Simulation summary

[DFT (r2SCAN)] tetragonal Ru3Zn2Si2 (I4/mmm, No. 139): density ρ = 9.04 g/cm³, energy above the convex hull of competing phases = 20 meV per atom, cohesive energy Ec = 4.90 eV per atom, density of states at the Fermi energy = 0.54 per eV per atom
[DFT (r2SCAN)] tetragonal Tc5Al4Ge6 (I4, No. 79): cell volume per atom = 14 Å3/atom